Compound & Space group & Case & Theory & Remark & E$_{form}$ [eV] \\
\hline
Ba$_{2}$SrIn$_{2}$As$_{4}$ & P$\bar{1}$ & neutral arsenic vacancy (3-fold site), 36-atom host supercell, chemical potentials taken from the elemental phases & HSE06 & doubtful: it includes the strain energy of another functional's geometry & 2.2 \\
YbBi2O4Cl & P4/mmm & neutral O vacancy, 32-atom cell, from the pure elements & PBEsol & - & -0.2 \\
ordered Sn$_{0.375}$Si$_{0.125}$Ge$_{0.5}$ & Amm2 & neutral germanium-on-tin antisite defect (next to 2 Ge and 2 Sn), 32-atom host supercell, chemical potentials taken from the elemental phases & HSE06 & doubtful: it includes the strain energy of another functional's geometry & -0.2 \\
Zr2Ti5NiSi8 & Pm & neutral Si vacancy (site 1 of 8), 32-atom cell, from the pure elements & LDA & doubtful: it includes the strain energy of another functional's geometry & 2.2 \\
HfRh$_{3}$Ge$_{2}$ & P6$_{3}$/mmc & neutral rhodium vacancy (14-fold site), 36-atom host supercell, chemical potentials taken from the elemental phases & HSE06 & doubtful: it includes the strain energy of another functional's geometry & 2.6 \\
SrPd4Si2 & P42/mnm & neutral Pd vacancy, 28-atom cell, from the pure elements & PBEsol & - & 2.1 \\
Zr$_{2}$MnZn & P4/mmm & neutral manganese vacancy, 32-atom host supercell, chemical potentials taken from the elemental phases & BLYP & doubtful: it includes the strain energy of another functional's geometry & 0.7 \\
RuAuZn$_{2}$ & P4/mmm & neutral gold vacancy, 32-atom host supercell, chemical potentials taken from the elemental phases & PBEsol & - & 1.4 \\